Crystal; Case; Functional; Remark; Result
H/Ir(111); hydrogen in the energetically favored site, area density 1.7 nm⁻²; BEEF-vdW on rescaled rev-vdW-DF2 geometries; the same calculation in rev-vdW-DF2 missed its lab check on pure metals; Ead of H with μ_H = ½ E(H2) (gas-phase molecule, Ead < 0 exothermic) -0.31 eV
atomic F on the Al/Sc-terminated Al3Sc(111) surface; 1.1 F atoms/nm², most stable site; r²SCAN+rVV10 on rescaled rev-vdW-DF2 geometries; the same calculation in rev-vdW-DF2 missed its lab check on pure metals; adsorption energy (F taken from gaseous HF minus ½ H2, negative if exothermic) -1.93 eV
AlCl3/chlorinated rutile-TiO2(110) (Cl_t 2.6 nm⁻², Cl_br 2.6 nm⁻²); non-dissociative adsorption, θ = 0.87 nm⁻²; HSE06-D3//r²SCAN+rVV10; "not checked against measurements; depends on the slab's thickness"; adsorption energy relative to ½ Al2Cl6 -1.25 eV
individual H2 molecule on an unsupported graphene monolayer containing a single-ring six-vacancy cluster with 6 N_C substitutions on its rim; -; rev-vdW-DF2 on r²SCAN+rVV10 geometries; "r2SCAN+rVV10 missed its lab check on the few such cases measured; the molecule can also react with the sheet"; physisorption binding energy Eb (negative for a bound state) -0.093 eV
one Ne atom on free-standing monolayer 1H-MoS2 with one Mo vacancy; -; rev-vdW-DF2 on r²SCAN+rVV10 geometries; r2SCAN+rVV10 missed its lab check on the few such cases measured; "physisorption binding energy Eb (negative for a bound state) -0.035 eV; ΔE (in-pore well, vs. free gas) 1.78 eV"
AlMe3 adsorbed on dried amorphous SiO2, with strained, exposed Si and 1.4 free OH per nm²; non-dissociative adsorption, θ = 0.69 nm⁻²; HSE06-D3//r²SCAN+rVV10; "the same calculation in r2SCAN+rVV10 missed its lab check; partly dissociated, with a bond stretched by over 18%; one small patch, and a learned potential made the glass; the surface is metastable, as it has a lower form; at best metastable, as a reacted form is lower in r2SCAN+rVV10"; adsorption energy relative to ½ Al2Me6 -1.00 eV
AlCl3 precursor or reactant on a fluorinated hexagonal wurtzite ZnO(10-10) surface with 11.9 fluorine atoms per nm²; non-dissociative adsorption, θ = 0.75 nm⁻²; rev-vdW-DF2//r²SCAN+rVV10; "not checked against measurements; the surface is metastable, as it has a lower form; at best metastable, as a reacted form is lower in r2SCAN+rVV10; a bond of the surface opens"; adsorption energy relative to ½ Al2Cl6 -0.99 eV
AlMe3 adsorbed on amorphous InGaZnO4 with 6.9 OH per nm²; non-dissociative adsorption, θ = 0.86 nm⁻²; HSE06-D3//r²SCAN+rVV10; "not checked against measurements; one small patch, and a learned potential made the glass; the surface is metastable, as it has a lower form; at best metastable, as a reacted form is lower in r2SCAN+rVV10"; adsorption energy relative to ½ Al2Me6 -1.34 eV
AlCl3 on the bare ruthenium (10-10) surface; non-dissociative adsorption, θ = 1.09 nm⁻²; r²SCAN+rVV10; this method missed its lab check; adsorption energy relative to ½ Al2Cl6 -2.93 eV
AlMe2Cl adsorbed on fluorinated monoclinic HfO2(-111), with 18.3 F per nm²; non-dissociative adsorption, θ = 0.76 nm⁻²; r²SCAN+rVV10; "not checked against measurements; the surface is metastable, as it has a lower form; a bond of the surface opens"; Ead with ½ E([AlMe2Cl]2) as the gas-phase reference -0.75 eV
one CH4 molecule on free-standing monolayer h-BN with a four-atom hole (one N and its three neighbours) whose 6 rim atoms are replaced by O; -; HSE06-D3(BJ) on r²SCAN+rVV10 geometries; r2SCAN+rVV10 missed its lab check on the few such cases measured; physisorption binding energy Eb (negative for a bound state) -0.146 eV
Al(CH3)3 on a clean MgO(100) slab; non-dissociative adsorption, θ = 0.71 nm⁻²; RPBE-D3//r²SCAN+rVV10; not checked against measurements; adsorption energy relative to ½ Al2Me6 -1.56 eV
clean (10-10) face of GaN; reaction GaCl(g) → GaCl* (adsorption of a growth species), 1.32 nm² surface cell; rev-vdW-DF2//r²SCAN+rVV10; not checked against measurements; E_ads (negative for exothermic adsorption) -1.80 eV
one Xe atom on free-standing graphene with a ten-atom hole (two fused rings) whose 8 rim atoms each carry one H; -; HSE06-D3(BJ) on r²SCAN+rVV10 geometries; r2SCAN+rVV10 missed its lab check on the few such cases measured; physisorption binding energy Eb (negative for a bound state) -0.219 eV
adatom of fluorine on the NiSi2(111) surface terminated by silicon atoms; fluorine in the energetically favored site, area density 2.0 nm⁻²; BEEF-vdW on rescaled rev-vdW-DF2 geometries; the same calculation in rev-vdW-DF2 missed its lab check on pure metals; adsorption energy (F taken from gaseous HF minus ½ H2, negative if exothermic) -1.52 eV
BH3 on the bare cobalt (0001) surface; non-dissociative adsorption, θ = 1.19 nm⁻²; rev-vdW-DF2; the same calculation in r2SCAN+rVV10 missed its lab check; adsorption energy relative to ½ B2H6 -1.30 eV
atomic B on the Al(111) surface; 2.0 B atoms/nm², most stable site; rev-vdW-DF2; "this method missed its lab check on pure metals; a whole plane shifted sideways, so it may depend on the slab's size"; ΔE_B = E(B*) + (3/2) E(H2, gas) − E(*) − E(BH3, gas) 0.18 eV
atomic P on the Si-terminated MnP-type RhSi(011) surface; axes b < a < c, 1.3 P atoms/nm², most stable site; rev-vdW-DF2; this method missed its lab check on pure metals; ΔE_P = E(P*) + (3/2) E(H2, gas) − E(*) − E(PH3, gas) -0.94 eV
atomic Cl on the Pd(100) surface; 1.6 Cl atoms/nm², most stable site; rev-vdW-DF2; this method missed its lab check on pure metals; adsorption energy (Cl taken from gaseous HCl minus ½ H2, negative if exothermic) -1.30 eV
AlCl3 on the rutile SnO2 (110) surface, bare; non-dissociative adsorption, θ = 0.78 nm⁻²; ωB97M-V//r²SCAN+rVV10; "not checked against measurements; partly dissociated, with a bond stretched by over 18%; depends on the slab's thickness"; adsorption energy relative to ½ Al2Cl6 -2.95 eV
AlMe3 adsorbed on AlN(10-10), with one F on each top Al and one H on each top N; non-dissociative adsorption, θ = 1.08 nm⁻²; rev-vdW-DF2//r²SCAN+rVV10; not checked against measurements; adsorption energy relative to ½ Al2Me6 -0.31 eV
AlMe2Cl adsorbed on amorphous Al2O3 with 7.2 F per nm²; non-dissociative adsorption, θ = 0.90 nm⁻²; r²SCAN+rVV10; "not checked against measurements; one small patch, and a learned potential made the glass; the surface is metastable, as it has a lower form; a bond of the surface opens"; Ead with ½ E([AlMe2Cl]2) as the gas-phase reference -1.25 eV
BH3 adsorbate on a bare germanium (100) substrate, p(2×2) buckled-dimer surface; non-dissociative adsorption, θ = 0.78 nm⁻²; RPBE-D3//r²SCAN+rVV10; the same calculation in r2SCAN+rVV10 missed its lab check; adsorption energy relative to ½ B2H6 -0.07 eV
(2 × 2) reconstruction of H-covered InP(001); reaction GaCl(g) → GaCl* (adsorption of a growth species), one H on each dimer, 1.39 nm² cell; r²SCAN+rVV10; not checked against measurements; adsorption energy (negative if bound) -0.94 eV